r²SCAN on HSE06 geometries run on α-quartz SiO2 in P3221, Ga on Si's site next to N on O's site, charge -1, spin 1/2, about C1 symmetry, nucleus: O with 1 Si at 1.57 Å and 1 Ga at 1.81 Å, 2.96 Å from the atom with the most spin finished: nuclear quadrupole coupling constant of ¹⁷O = -4.32 MHz, net spin within the atom's Voronoi cell = 0.015 electrons